Relaxed structures from a DFT study of Cu on Al's site at the As core of the 90° Shockley partial in AlAs (F-43m)

They can include metastable forms and reference structures, such as a clean host or a free molecule. Learned potentials proposed many of the starting structures, and made any amorphous part.

The defect in the dipole's cell (Al287As288Cu, charge -1, net moment 1 μB), relaxed in r2SCAN:
576
Lattice="19.6482 -19.728 0.0167 22.0094 19.728 -0.0284 0 0 16.0645" pbc="T T T"
Al 17.994 -12.741 0.008
As 10.99 -10.273 0.019
As 17.976 -10.274 0.007
Al 20.298 -9.452 0.005
As 20.342 -6.989 0.007
As 27.239 -6.992 0.003
Al 15.716 -6.152 0.002
Al 22.663 -6.159 0.004
Al 29.551 -6.186 0.021
Al 8.611 -6.136 0.012
As 8.52 -3.675 0.007
As 15.847 -3.692 0
As 22.796 -3.697 0.002
As 29.634 -3.728 0.013
Al 3.807 -2.871 0.002
Al 18.21 -2.872 0.005
As 18.559 -0.427 0.011
Al 1.09 0.414 0.007
As 35.457 2.811 -0.007
As 21.193 2.871 -0.001
Al 30.663 3.626 0.042
Al 23.53 3.707 -0.005
Al 16.692 3.758 0
As 30.644 6.123 0.043
As 16.755 6.198 0.008
As 23.638 6.168 0
Al 19.054 7.001 0.001
Al 25.973 6.979 0.004
Al 32.985 6.955 -0.008
As 12.156 9.43 -0.011
As 26.001 9.447 0
As 19.068 9.45 0.007
Al 14.46 10.229 0.027
Al 21.369 10.28 -0.003
Al 28.329 10.273 0.01
As 21.323 12.739 -0.008
As 28.299 12.742 -0.009
Al 16.718 13.491 -0.001
Al 23.628 13.563 -0.014
Al 18.872 16.835 -0.023
As 3.434 -0.421 0.057
As 14.429 12.667 0.07
Al 31.954 -2.933 0.228
Al 13.972 0.617 0.25
As 32.512 -0.538 0.67
Al 11.628 0.638 1.32
As 34.774 -0.62 1.768
As 12.248 -3.566 1.868
As 28.863 -0.465 1.936
Al 24.376 0.424 1.935
As 10.976 2.958 1.902
Al 6.496 3.751 1.944
As 16.971 -16.849 2.007
Al 19.278 -16.02 2.013
As 19.171 -13.56 2.013
As 26.071 -13.531 1.994
Al 14.467 -12.774 2.014
Al 21.479 -12.736 2.011
As 14.473 -10.284 2.012
As 21.452 -10.277 2.011
As 28.339 -10.27 1.998
Al 16.808 -9.455 2.016
Al 30.655 -9.51 2.009
Al 9.83 -9.413 2.03
Al 23.759 -9.445 2.011
As 30.646 -7.082 2.014
As 16.856 -6.982 2.021
As 23.794 -6.99 2.01
As 9.843 -6.914 2.018
Al 19.195 -6.164 2.016
Al 26.105 -6.175 2.005
Al 12.189 -6.062 1.957
As 5.026 -3.679 2.019
As 19.331 -3.7 2.022
As 26.207 -3.717 1.999
Al 35.151 -3.035 2.019
Al 21.675 -2.862 2.006
Al 28.52 -2.918 2.004
Al 7.352 -2.828 2.045
Al 14.697 -2.827 1.992
As 22.016 -0.412 1.993
Al 4.62 0.427 2.036
Al 17.514 0.409 2.05
Al 39.309 0.423 1.961
As 4.234 2.873 1.995
As 17.759 2.866 2.012
As 24.695 2.875 1.995
Al 34.181 3.556 2
Al 20.07 3.7 2.012
Al 27.072 3.669 1.993
Al 13.245 3.816 1.962
As 27.143 6.145 2.009
As 34.145 6.069 1.996
As 13.299 6.244 2.004
As 20.177 6.159 2.011
Al 8.715 7.022 1.953
Al 15.611 6.997 2.014
Al 22.49 6.994 2.009
Al 29.49 6.959 2.047
As 15.614 9.435 2.032
As 22.522 9.457 2.007
As 29.513 9.45 2.023
Al 17.912 10.255 2.016
Al 24.84 10.282 2.006
As 17.869 12.704 2.016
As 24.808 12.749 1.998
Al 20.155 13.549 2.001
Al 27.128 13.582 2
As 20.039 16.005 1.985
Al 22.321 16.848 1.98
As 21.993 19.303 1.983
Al 32.94 -6.292 2.121
As 7.015 -0.369 2.125
As 15.218 -0.422 2.09
As 31.755 2.775 2.134
As 32.893 -3.87 2.255
Al 31.138 0.366 2.441
As 11.649 -0.364 3.673
Al 11.162 -2.78 3.933
As 38.127 -0.425 3.926
Al 27.72 0.411 3.892
Al 35.734 0.397 3.865
Al 9.9 3.814 3.927
As 20.446 -16.852 4.019
Al 22.74 -16.018 4.02
As 15.673 -13.573 4.019
As 22.63 -13.564 4.019
Al 17.996 -12.746 4.019
Al 24.926 -12.738 4.012
As 10.991 -10.284 4.032
As 17.979 -10.281 4.019
As 24.888 -10.289 4.016
Al 20.3 -9.457 4.018
Al 27.191 -9.484 4.009
Al 13.313 -9.412 4.012
As 20.346 -6.996 4.018
As 27.19 -7.048 4.016
As 13.337 -6.915 3.993
Al 29.508 -6.324 4.022
Al 22.664 -6.162 4.015
Al 15.698 -6.13 4.028
Al 8.68 -6.041 4.03
As 29.495 -3.909 4.006
As 36.287 -3.778 4.048
As 15.801 -3.661 4.039
As 22.793 -3.703 4.012
As 8.701 -3.521 4.028
Al 3.794 -2.879 4.019
Al 18.188 -2.858 4.026
Al 25.116 -2.875 4.004
As 3.458 -0.423 4.011
As 25.407 -0.421 3.978
Al 1.124 0.422 3.995
Al 14.02 0.416 4.049
Al 20.914 0.418 4.029
As 28.216 2.839 4.032
As 35.447 2.847 3.999
As 14.308 2.875 3.966
As 21.207 2.871 4.015
As 7.604 3.023 3.995
Al 16.621 3.689 4.01
Al 23.542 3.704 4.005
Al 37.782 3.688 3.981
As 16.719 6.146 4.022
As 9.862 6.246 3.961
As 23.649 6.17 4.012
Al 32.991 6.944 4.01
Al 12.164 7.031 4.008
Al 19.027 6.97 4.017
Al 25.983 6.991 4.012
As 19.055 9.425 4.019
As 12.152 9.461 4.018
As 26.022 9.467 4.012
Al 14.47 10.216 4.049
Al 21.357 10.267 4.015
Al 28.353 10.31 4.021
As 21.317 12.727 4.008
As 28.354 12.8 4.006
Al 16.724 13.501 4.034
Al 23.621 13.555 4.003
As 23.502 16.015 3.99
Al 18.879 16.851 3.985
As 18.564 -0.414 4.084
Al 30.636 3.611 4.133
As 30.647 6.103 4.079
As 14.45 12.645 4.091
Al 7.946 0.628 4.175
Al 31.713 -3.032 4.254
As 31.185 -0.62 4.798
Al 10.492 0.642 5.552
As 28.876 -0.614 5.79
As 34.815 -0.482 5.924
Al 39.303 0.418 5.934
As 16.958 -16.854 6.022
Al 19.273 -16.028 6.026
As 19.164 -13.567 6.03
As 26.07 -13.523 6.032
Al 14.507 -12.734 6.029
Al 21.474 -12.744 6.029
As 14.49 -10.258 6.018
As 21.444 -10.284 6.029
As 28.341 -10.267 6.019
Al 23.751 -9.456 6.022
Al 30.652 -9.49 6.046
Al 9.83 -9.42 6.041
Al 16.823 -9.447 6.026
As 16.869 -6.982 6.022
As 23.778 -7.004 6.026
As 9.841 -6.921 6.038
Al 19.205 -6.164 6.025
Al 26.089 -6.207 6.027
Al 12.187 -6.074 6.02
As 26.163 -3.759 6.025
As 5.015 -3.697 6.021
As 19.342 -3.706 6.022
As 12.243 -3.576 6.015
Al 28.477 -3.032 6.01
Al 21.684 -2.868 6.022
Al 35.126 -2.944 6.035
Al 7.337 -2.847 6.023
As 22.034 -0.42 6.027
Al 4.519 0.429 6.03
Al 24.36 0.436 6.005
As 4.23 2.882 6.014
As 17.738 2.864 6.022
As 24.681 2.885 6.021
As 10.97 2.989 5.952
Al 13.289 3.745 5.994
Al 20.061 3.691 6.017
Al 27.042 3.695 6.019
Al 34.276 3.678 6.047
Al 6.496 3.761 6.039
As 13.289 6.19 6.008
As 20.172 6.153 6.023
As 27.134 6.163 6.029
As 34.194 6.151 6.024
Al 8.718 7.021 5.984
Al 15.599 6.977 6.034
Al 22.488 6.986 6.019
As 22.52 9.45 6.02
As 29.51 9.457 6.035
Al 17.912 10.238 6.029
Al 24.839 10.273 6.019
As 17.88 12.685 6.029
As 24.804 12.739 6.01
Al 20.16 13.552 6.015
Al 27.123 13.568 6.009
As 20.043 16.014 5.997
Al 22.329 16.855 5.997
As 22.016 19.314 5.971
As 30.644 -7.056 6.054
Al 32.948 -6.288 6.111
Al 14.661 -2.799 6.062
As 6.838 -0.413 6.085
Al 17.36 0.419 6.069
Al 29.481 6.972 6.064
As 15.61 9.42 6.055
As 32.906 -3.854 6.194
As 14.955 -0.346 6.177
As 31.943 2.826 6.172
Al 32.594 0.439 6.493
As 10.205 -0.426 7.75
Al 10.848 -2.822 7.944
Al 27.95 0.413 7.929
Al 35.955 0.387 7.895
As 20.439 -16.854 8.035
Al 22.732 -16.021 8.041
As 15.676 -13.563 8.042
As 22.634 -13.561 8.036
Al 17.999 -12.74 8.042
Al 24.921 -12.697 8.03
As 17.977 -10.273 8.04
As 24.901 -10.25 8.031
Al 20.299 -9.452 8.038
Al 13.322 -9.438 8.032
Al 27.211 -9.445 8.028
As 13.366 -6.958 8.008
As 20.342 -6.989 8.039
As 27.233 -6.995 8.037
Al 15.717 -6.153 8.031
Al 22.663 -6.159 8.037
Al 8.612 -6.141 8.05
As 36.278 -3.797 8.025
As 15.849 -3.693 8.026
As 22.796 -3.697 8.035
Al 3.82 -2.867 8.041
Al 18.213 -2.872 8.033
Al 25.123 -2.861 8.029
As 18.568 -0.427 8.021
As 25.555 -0.416 7.959
As 38.27 -0.436 7.971
Al 1.126 0.419 8.027
Al 20.894 0.421 8.012
As 35.47 2.826 8.046
As 7.628 2.892 8.023
As 21.194 2.872 8.028
As 28.246 2.857 8.008
As 14.407 3.017 8.025
Al 23.529 3.709 8.027
Al 37.791 3.697 8.019
Al 9.875 3.797 7.987
Al 16.695 3.761 8.036
As 9.855 6.231 7.991
As 16.756 6.2 8.043
As 23.636 6.17 8.031
Al 12.165 6.998 8.02
Al 19.056 7.002 8.035
Al 25.97 6.982 8.038
Al 32.99 6.955 8.041
As 12.157 9.432 8.025
As 26.001 9.45 8.032
As 19.071 9.451 8.039
Al 21.372 10.282 8.029
Al 28.328 10.274 8.042
As 21.329 12.741 8.024
As 28.299 12.744 8.025
Al 16.722 13.487 8.03
Al 23.634 13.566 8.02
As 23.521 16.027 8.006
Al 18.882 16.828 8.009
As 10.989 -10.276 8.055
Al 29.546 -6.202 8.059
As 8.523 -3.679 8.052
As 29.61 -3.741 8.057
As 3.484 -0.412 8.073
Al 7.929 0.43 8.102
Al 30.65 3.616 8.146
As 30.651 6.108 8.071
Al 14.461 10.228 8.063
As 14.431 12.668 8.109
Al 31.934 -3.009 8.27
Al 13.982 0.619 8.291
As 32.474 -0.602 8.787
Al 11.668 0.622 9.419
As 34.779 -0.616 9.792
As 12.264 -3.583 9.897
As 16.974 -16.847 10.047
Al 19.282 -16.02 10.047
As 19.173 -13.56 10.046
As 26.064 -13.517 10.024
Al 21.481 -12.737 10.044
As 14.474 -10.285 10.047
As 21.452 -10.277 10.043
As 28.338 -10.265 10.033
Al 16.808 -9.454 10.05
Al 30.655 -9.509 10.046
Al 23.759 -9.445 10.043
As 23.793 -6.99 10.043
Al 19.194 -6.162 10.048
Al 26.104 -6.175 10.043
Al 12.193 -6.072 9.988
As 26.203 -3.718 10.037
Al 21.674 -2.862 10.039
Al 14.708 -2.82 10.02
As 28.86 -0.472 9.984
As 22.012 -0.411 10.019
Al 24.369 0.426 9.971
Al 39.33 0.427 9.995
As 4.223 2.871 10.03
As 10.973 2.941 9.965
As 17.77 2.868 10.042
As 24.695 2.877 10.024
Al 20.076 3.703 10.043
Al 27.072 3.672 10.044
Al 6.477 3.768 10.007
Al 13.241 3.807 10.011
As 27.143 6.147 10.039
As 34.146 6.069 10.04
As 13.299 6.238 10.043
As 20.181 6.161 10.043
Al 8.711 7.028 9.998
Al 22.493 6.996 10.042
As 22.524 9.459 10.04
As 29.514 9.451 10.048
Al 17.912 10.254 10.047
Al 24.842 10.285 10.04
As 17.872 12.702 10.046
As 24.811 12.751 10.032
Al 20.158 13.548 10.033
Al 27.131 13.587 10.036
As 20.044 16.004 10.016
Al 22.326 16.848 10.011
As 22.012 19.305 9.996
Al 14.469 -12.774 10.055
Al 9.83 -9.411 10.067
As 30.646 -7.081 10.052
As 16.855 -6.981 10.053
As 9.843 -6.912 10.055
As 5.032 -3.674 10.058
As 19.33 -3.698 10.052
Al 35.144 -3.047 10.053
Al 28.516 -2.922 10.066
Al 7.355 -2.801 10.093
As 15.271 -0.423 10.1
Al 4.64 0.427 10.085
Al 17.549 0.409 10.068
Al 34.181 3.557 10.07
Al 15.61 6.995 10.051
Al 29.49 6.96 10.082
As 15.614 9.435 10.067
Al 32.938 -6.288 10.161
As 7.017 -0.35 10.213
As 31.758 2.768 10.199
As 32.885 -3.864 10.312
Al 31.104 0.369 10.594
As 11.801 -0.394 11.713
As 38.133 -0.429 11.938
Al 27.715 0.409 11.948
Al 24.922 -12.733 12.048
As 24.887 -10.285 12.049
Al 27.189 -9.478 12.044
Al 13.314 -9.41 12.048
As 13.339 -6.915 12.028
Al 22.662 -6.161 12.05
As 29.517 -3.9 12.05
As 22.79 -3.703 12.046
Al 25.113 -2.872 12.043
Al 11.198 -2.766 11.962
As 3.439 -0.424 12.039
As 25.397 -0.418 12.008
Al 1.115 0.42 12.026
Al 35.729 0.383 11.973
As 14.328 2.865 11.999
As 21.211 2.872 12.046
As 7.565 3.017 12.028
Al 16.628 3.689 12.041
Al 23.545 3.704 12.039
Al 37.766 3.682 12.023
Al 9.862 3.799 11.989
As 9.859 6.24 11.995
As 23.653 6.171 12.044
Al 12.158 7.027 12.044
Al 19.03 6.972 12.05
Al 25.987 6.993 12.048
As 26.025 9.47 12.044
Al 21.357 10.267 12.048
As 21.315 12.726 12.042
As 28.361 12.806 12.038
Al 23.619 13.555 12.037
As 23.497 16.013 12.024
Al 18.877 16.85 12.014
As 20.438 -16.854 12.054
Al 22.732 -16.021 12.057
As 15.672 -13.576 12.056
As 22.628 -13.566 12.053
Al 17.994 -12.748 12.053
As 10.992 -10.281 12.066
As 17.978 -10.282 12.053
Al 20.299 -9.457 12.051
As 20.344 -6.995 12.051
As 27.193 -7.043 12.05
Al 29.51 -6.31 12.061
Al 15.698 -6.127 12.06
Al 8.684 -6.017 12.065
As 36.289 -3.783 12.076
As 15.803 -3.658 12.071
As 8.715 -3.495 12.068
Al 3.788 -2.877 12.054
Al 18.188 -2.855 12.059
As 18.574 -0.412 12.117
Al 14.096 0.394 12.075
Al 20.92 0.419 12.063
As 28.224 2.84 12.062
As 35.438 2.835 12.055
As 16.725 6.146 12.055
As 30.642 6.118 12.103
Al 32.988 6.947 12.06
As 19.056 9.427 12.052
As 12.151 9.459 12.052
Al 14.466 10.22 12.082
Al 28.356 10.315 12.052
As 14.447 12.649 12.128
Al 16.723 13.502 12.062
Al 30.659 3.627 12.231
Al 31.711 -2.937 12.311
Al 8.046 0.619 12.298
As 31.293 -0.538 12.934
Al 10.367 0.612 13.402
As 28.896 -0.613 13.807
As 34.747 -0.508 13.949
Al 28.478 -3.01 14.038
Al 24.359 0.433 14.044
Al 39.283 0.407 13.972
As 10.984 2.941 13.966
Al 13.271 3.734 14.013
As 13.293 6.183 14.035
Al 8.713 7.023 14.011
As 24.8 12.735 14.043
Al 20.154 13.553 14.047
Al 27.118 13.565 14.039
As 20.035 16.013 14.03
Al 22.318 16.854 14.029
As 22.001 19.313 14.002
As 16.949 -16.861 14.057
Al 19.262 -16.032 14.061
As 19.162 -13.569 14.064
As 26.063 -13.519 14.069
Al 14.494 -12.736 14.063
Al 21.472 -12.746 14.062
As 14.49 -10.257 14.052
As 21.443 -10.286 14.062
As 28.34 -10.266 14.051
Al 23.75 -9.457 14.057
Al 30.65 -9.486 14.077
Al 9.83 -9.413 14.073
Al 16.821 -9.445 14.059
As 30.646 -7.055 14.086
As 16.868 -6.98 14.056
As 23.778 -7.004 14.06
As 9.842 -6.915 14.068
Al 32.943 -6.261 14.144
Al 19.203 -6.162 14.059
Al 26.089 -6.204 14.06
Al 12.188 -6.068 14.054
As 26.167 -3.759 14.057
As 5.006 -3.705 14.052
As 19.339 -3.703 14.057
As 12.248 -3.576 14.055
Al 21.681 -2.866 14.057
Al 35.134 -2.911 14.062
Al 7.316 -2.815 14.054
Al 14.662 -2.798 14.097
As 6.74 -0.415 14.114
As 22.029 -0.419 14.067
Al 4.468 0.416 14.082
Al 17.376 0.418 14.11
As 4.214 2.877 14.052
As 17.746 2.863 14.054
As 24.68 2.884 14.054
Al 34.182 3.636 14.085
Al 20.065 3.691 14.05
Al 27.046 3.69 14.05
Al 6.481 3.763 14.055
As 34.193 6.133 14.056
As 20.175 6.153 14.056
As 27.137 6.162 14.06
Al 15.598 6.977 14.063
Al 22.49 6.984 14.051
Al 29.484 6.98 14.096
As 15.61 9.42 14.085
As 22.52 9.448 14.053
As 29.51 9.465 14.066
Al 17.91 10.241 14.061
Al 24.838 10.271 14.051
As 17.876 12.686 14.061
As 32.913 -3.839 14.224
As 14.987 -0.35 14.224
As 31.898 2.769 14.193
Cu 32.653 0.492 14.564
As 10.214 -0.408 15.695
Al 27.966 0.405 15.916
Al 35.9 0.36 15.882
As 13.364 -6.952 16.044
Al 10.837 -2.79 15.965
As 25.561 -0.415 15.995
As 38.244 -0.436 16.009
As 7.633 2.881 16.029
As 28.248 2.854 16.037
As 14.405 3.013 16.048
Al 37.763 3.69 16.046
Al 9.88 3.788 15.967
As 9.855 6.224 16.011
Al 12.164 6.996 16.04
As 23.51 16.023 16.038
As 20.432 -16.855 16.071
Al 22.726 -16.021 16.071
As 15.674 -13.566 16.072
As 22.633 -13.56 16.071
Al 24.921 -12.699 16.065
As 24.902 -10.251 16.067
Al 13.32 -9.433 16.064
Al 27.212 -9.442 16.059
As 36.275 -3.802 16.057
Al 25.124 -2.857 16.055
Al 7.931 0.411 16.06
Al 20.89 0.419 16.056
